DFT results

## N$_{2}$H$_{4}$/Rh(100)
detailed balance with unit sticking on r2SCAN+rVV10//rev-vdW-DF2 results
remark: the same calculation in rev-vdW-DF2 missed its lab check on binding energies
log10(k$_{d}$/s⁻¹) for desorption at 200 °C: -2.2
log10(k$_{d}$/s⁻¹) for desorption at 300 °C: 1.1
log10(k$_{d}$/s⁻¹) for desorption at 400 °C: 3.4